r2SCAN+rVV10 run on TaSe3 [P21/m], Fe substituting for Ta (site 2 of 2), 1 in 8 finished: lattice constant a = 9.861 Å, lattice constant b = 3.499 Å, lattice constant c = 10.54 Å, mean distance from the doped site to its 8 nearest neighbours = 2.720 Å, change in volume per atom = -0.296 %
r2SCAN meta-GGA run on Pt4Mg5Ga intermetallic [No. 12] finished: volume = 18.0 Å³ per atom
HSE06 hybrid DFT run on MgScTiS4 (magnesium scandium titanium sulfide) [No. 74] finished: density of states within about 0.4 eV of the Fermi level = 0.003 states/eV per atom, largest spin moment on one atom = 0.875 μB
r2SCAN meta-GGA run on BaYZn2Ge2 (barium yttrium zinc germanide) [No. 194], copper replacing zinc (Cu_Zn), 1 in 12 (remark: doubtful: the cells may be in different spin or electronic states, so their differences needn't come from the stated change) finished: density of states within about 0.4 eV of the Fermi level = 0.399 states/eV per atom, spin polarisation near the Fermi level = 13.42 %, net spin moment of the cell = 3.288 μB, largest spin moment on one atom = 0.164 μB
MS0 run on Cu2HgSiSe2Te2 [Fmm2], neutral Hg-on-Si antisite, 32-atom cell, from the pure elements (remark: doubtful: it includes the strain energy of another functional's geometry) finished: formation energy = 0.54 eV
DFT (PBEsol) run on ZrPd2Si2 (zirconium palladium silicide) [No. 36] (remark: without LO-TO splitting) finished: highest zone-center phonon = 481 cm⁻¹
OFR2 run on Cu3Au-type TiIr3, lanthanum replacing titanium (La_Ti), 1 in 8 finished: density of states within about 0.4 eV of the Fermi level = 0.767 states/eV per atom
r2SCAN meta-GGA run on HfPd3 [R-3m], (0001) surface, 11.5 Å film finished: density of states within about 0.2 eV of the Fermi level = 0.216 states/eV per atom
MACE-MPA-0 (machine-learned potential) run on ordered Cd0.5Hg0.5Te [No. 14], neutral cadmium vacancy (V_Cd), 32-atom cell, from the pure elements (remark: doubtful: it includes the strain energy of another functional's geometry) finished: formation energy = 1.94 eV
HSE12s run on Ti2Si [I4/mcm], (100) surface, 15.2 Å film finished: theoretical band gap = 0.00 eV
DFT (PBEsol) run on tolovkite (IrSbS) [P213], (001) surface, 15.1 Å film finished: electron affinity = 4.57 eV
HISS run on LiYCu2P2 (lithium yttrium copper phosphide) [No. 164], (10-10) face, 10.2 Å film (remark: doubtful: it includes the strain energy of another functional's geometry) finished: surface energy = 1.57 J/m²
HSE06+D3 run on ZnAs2F12 [No. 2], 2D slab, 2 layers finished: theoretical smallest direct gap = 6.899 eV
MACE-MPA-0 (machine-learned potential) run on Cd2SeTe [Pmm2], neutral Te vacancy (site 1 of 3), 24-atom cell, from the pure elements finished: formation energy = 2.40 eV
r2SCAN+SOC run on Sr4Cu2Al3 intermetallic [No. 12] finished: density of states within about 0.2 eV of the Fermi level = 0.620 states/eV per atom
DFT-LDA run on stannite Cu2HgSiTe4, tin replacing copper (Sn_Cu), 1 in 8 finished: theoretical gap between filled and empty levels = 0.000 eV
MACE-MPA-0 (machine-learned potential) run on Cu8In6Sn6BiSb3 [No. 6] finished: energy of mixing from Cu4In3Sn3Sb2 and Cu4In3Sn3Bi2 in the R3m structure = 1.646 meV/atom
r2SCAN meta-GGA run on LaBS3 [No. 11] finished: formation energy = -1.52 eV per atom
optB88-vdW run on TiPt2Al intermetallic [No. 123], neutral titanium vacancy (V_Ti), 32-atom cell, from the pure elements (remark: doubtful: it includes the strain energy of another functional's geometry) finished: formation energy = 2.01 eV
MS-B86bl run on Zr3Au2In intermetallic [No. 123], neutral indium vacancy (V_In), 24-atom cell finished: density of states within about 0.4 eV of the Fermi level = 0.997 states/eV per atom
r2SCAN meta-GGA run on Sc6Sn2O (scandium tin oxide) [No. 164], neutral tin-on-scandium antisite defect (Sn_Sc), 27-atom cell, from the pure elements finished: formation energy = 0.71 eV
r2SCAN+D3(BJ) run on KSnFI2 [P21/m], sheet, 1 layer finished: electron affinity = 2.62 eV
r2SCAN+D4 run on AgCuAl3 intermetallic [No. 107], (110) face, 5.9 Å film finished: surface energy = 1.39 J/m²
r2SCAN+rVV10 run on CoB2SnO6 [No. 148], antimony replacing tin (Sb_Sn), 1 in 4 finished: theoretical widest gap near the Fermi level = 0.804 eV, theoretical gap between filled and empty levels = 0.336 eV